Simulation summary

At the PBEsol ΔSCF on r2SCAN+rVV10 geometries level, a surface W atom (bonded to H and 10 W, and to C of the adsorbate; level with the adsorbate-free surface's top heavy atom) beside reacted thiophene (split into C4H4 (on W) and S (on W)) on adsorbate-free W(110) (coverage = 0.88/nm2) (remark: its lab check passed, but had no case like this; other products may be lower) shows a W 4f7/2 core-electron binding energy (CEBE) from EF on a scale anchored to one measured line of 31.27 eV and a ΔBE(W 4f7/2) vs. the substrate peak of -0.12 eV.